First-principles data

Si dangling bond (backed by one Ge, one O and one Si) with As in place of the Si near the interface of HfO2/SiO2 on Si0.75Ge0.25(001) strained to Si, 0.6 Å into the Si0.75Ge0.25 from interface 1, the upper (001) face of Si0.75Ge0.25 against SiO2 by HISS (remark: one site in one model; not checked against measurements) => passivation reaction energy (negative if exothermic) exchanging atoms with grey As and Si (Fermi level at mid-gap of Si0.75Ge0.25) -0.03 eV